Y3BiO7 (P-1), at 300 K
functional: r2SCAN meta-GGA
100 × F_cubic/F_harmonic at classical thermal displacements: 15
% of heat-carrying phonon scattering from 4ph processes: 14
percentage of lattice thermal conductivity from wave-like tunnelling: 16